Fe4Ni5Sn9 [Cmmm] / DFT-r2SCAN / ΔHf 0.0 eV per atom
Hf2TiTaGa2 [P-4m2, #115] / DFT-r2SCAN / ΔHf -0.4 eV per atom
W2Mo2Mn [P4/nmm] / DFT-r2SCAN / maximum atomic magnetic moment μ_max 2.99 μB / saturation magnetic polarisation Js 0.00 T / spin polarization ratio at the Fermi energy (absolute value) 0.00 % / energy of the lowest non-ferromagnetic order relative to the ferromagnetic state -58 meV per magnetic atom
Li3ScNi2 [Fd-3m, #227] / DFT-r2SCAN / average volume per atom 17 Å^3/atom
Pa2CrSi2 [Pbam, #55] / DFT-r2SCAN / crystal density 9.86 g/cm3 / energy relative to competing phases 17 meV/atom / energy of cohesion 5.51 eV per atom / D(EF) 1.03 per eV per atom
NiPdCl4(001) slab [P2/m, #10] / r2SCAN+U / VBM depth below vacuum 6.7 eV
Ga2NbO5 [P-1, #2] / DFT-r2SCAN / calculated energy band gap 0.0 eV
Fe8GaGe2 [Immm, #71] / DFT-r2SCAN / bulk modulus B0 130 GPa
KAu3Te2 [P-3m1] / DFT-HSE06 / calculated direct gap Eg^dir 1.97 eV / calculated band gap in the presence of spin-orbit coupling 0.93 eV
S [R-3], (21-31) surface / r2SCAN+D4 / surface formation energy 0.2 J m⁻²
CoGa2VTe6 [R-3m, #166] / r2SCAN+rVV10 / average volume per atom 27 Å^3/atom
LuRu2Sn(210) slab [Fm-3m, #225] / DFT-r2SCAN / workfunction 4.0 eV